DFT results

HF-mediated scission, with H3O⁺ present, of the Ge-Ge σ bond in GeH(GeH3)(OH)-GeH3 in water (cluster model of germanium), 1 M pre-complexed etchant, +3 explicit H2O, associative route by ωB97M-V/SMD//B3LYP-D4 (remark: this method missed its lab check) → ΔE_elec of the product complex vs. separated reactants -68.8 kJ mol⁻¹
the aqueous cleavage of the Si-O bond of SiH(GeH3)2-OH (a cluster model of SiGe) by acid hydrolysis with H3O⁺, 3 further explicit waters, etchant at 1 mol/L, associative path by ωB97M-V/SMD//B3LYP-D4 (remark: this method missed its lab check; a structure keeps a stray imaginary mode; probably too high, as the hydronium must stay beside the bond) → ΔE_elec of the product complex vs. separated reactants -37.1 kJ mol⁻¹
reaction in which HF, acting with the H3O⁺ cation, splits the Ti–O bond of Ti(OSiH3)2(OH)–OSiH3 (a cluster model of titanium silicate) in water, pathway with the new ligand coordinating to the metal first, 3 additional explicit waters, preformed etchant complex at 1 mol/L by ωB97M-V/SMD//B3LYP-D4 (remark: this method missed its lab check; includes the metal's uptake of water; the metal may hold too few waters; forms with a further bridge, which can be much lower, were left out) → ΔE_elec of the product complex vs. separated reactants -122.6 kJ mol⁻¹
Ta-O bond breaking by H2O, with assistance from NH3, in the water-solvated TaO(OH)2-OTaO(OH)2 cluster model of Ta2O5, 3 extra explicit H2O, [etchant] = 1 M, hydrolysis pathway by ωB97M-V/SMD//B3LYP-D4 (remark: this method missed its lab check; includes the metal's uptake of water; the metal may hold too few waters; forms with a further bridge, which can be much lower, were left out) → ΔE_elec of the product complex vs. separated reactants -143.0 kJ mol⁻¹
aqueous cleavage of the Si-O bond of SiF3-OAl(OH)3⁻ (a cluster model of a silicate of Al) by water, +3 explicit H2O, pure H2O, associative by ωB97M-V/SMD//B3LYP-D4 (remark: this method missed its lab check; includes the metal's uptake of water; the metal may hold too few waters; forms with a further bridge, which can be much lower, were left out) → ΔE_elec of the product complex vs. separated reactants -50.2 kJ mol⁻¹
the aqueous cleavage of the Si-Si bond of SiH(OH)2-SiH3 (a cluster model of silicon) by HF2⁻ with NH4⁺, 3 further explicit waters, etchant at 1 mol/L, its parts already together, associative path by ωB97M-V/SMD//B3LYP-D4 (remark: this method missed its lab check) → ΔE_elec of the product complex vs. separated reactants -171.0 kJ mol⁻¹
aqueous cleavage of the Si-O bond of Si(OH)-O at a corner of the cube Si8O12, whose other corners bear H (a cluster model of SiO2) by acid hydrolysis with H3O⁺, microsolvated by 3 extra waters, 1 mol/L etchant, associative route by ωB97M-V/SMD//B3LYP-D4 (remark: this method missed its lab check; probably too high, as the hydronium must stay beside the bond) → ΔE_elec of the product complex vs. separated reactants -18.5 kJ mol⁻¹
aqueous Si-O scission with H3PO4 as the etching species (Si(OH)F2-OSiH3 cluster for SiO2), microsolvated by 3 extra waters, 1 mol/L etchant, associative route by ωB97M-V/SMD//B3LYP-D4 (remark: this method missed its lab check) → ΔE_elec of the product complex vs. separated reactants -28.1 kJ mol⁻¹
acidic Si–N hydrolysis (cluster: SiF3-NHCH3, model for: SiCN, etchant: aq. H3O⁺), microsolvated by 3 extra waters, 1 mol/L etchant, associative route by ωB97M-V/SMD//B3LYP-D4 (remark: this method missed its lab check; probably too high, as the hydronium must stay beside the bond) → ΔE_elec of the product complex vs. separated reactants -150.8 kJ mol⁻¹
Si-N cleavage reaction in the SiN_x wet etch by aqueous H3PO4 (model cluster Si(NH2)2(OH)-NHSiH3), +1 explicit H2O, [etchant] = 1 M, associative route by ωB97M-V/SMD//B3LYP-D4 (remark: this method missed its lab check) → ΔE_elec of the product complex vs. separated reactants -140.3 kJ mol⁻¹
cleavage of the Si–Ge bond by aqueous F⁻ in the Si(OH)3-Ge(SiH3)3 cluster model of SiGe, microsolvated by 3 extra waters, 1 mol/L etchant, associative route by ωB97M-V/SMD//B3LYP-D4 (remark: this method missed its lab check) → ΔE_elec of the product complex vs. separated reactants -123.1 kJ mol⁻¹
silicon–hydrogen bond scission in SiH(OH)2-H on reaction with OH⁻ under aqueous conditions, microsolvated by 3 extra waters, 1 mol/L etchant, associative route by ωB97M-V/SMD//B3LYP-D4 (remark: this method missed its lab check) → ΔE_elec of the product complex vs. separated reactants -141.6 kJ mol⁻¹
cleavage of the Sc–O bond by H2O2 (O–O bond retained) in water for the Sc(OH)2(H2O)-OSc(OH)2(H2O) cluster model of Sc2O3, 3 additional explicit H₂O, etchant at 1 mol L⁻¹, path starting with binding of the new group at the metal center by ωB97M-V/SMD//B3LYP-D4 (remark: this method missed its lab check; includes the metal's uptake of water; the metal may hold too few waters; forms with a further bridge, which can be much lower, were left out) → ΔE_elec of the product complex vs. separated reactants -125.1 kJ mol⁻¹
wet-etch reaction in which aqueous OH⁻ breaks the Si-Si bond of silicon modeled as a SiH(SiH3)2-SiH3 cluster, +1 explicit H2O, [etchant] = 1 M, associative route by ωB97M-V/SMD//B3LYP-D4 (remark: this method missed its lab check; with so few waters the separated reactants lie too high, so the etchant seems too reactive) → ΔE_elec of the product complex vs. separated reactants -109.9 kJ mol⁻¹
aqueous-phase oxidation of Zn(OH)(H2O)2-TeH (a model cluster for ZnTe) with Br2 at the Zn-Te bond, stepwise oxidation mechanism, 3 additional explicit waters, etchant concentration 1 mol/L by ωB97M-V/SMD//B3LYP-D4 (remark: this method missed its lab check; a structure keeps a stray imaginary mode; includes the metal's uptake of water; the metal may hold too few waters) → ΔE_elec of the product complex vs. separated reactants -275.4 kJ mol⁻¹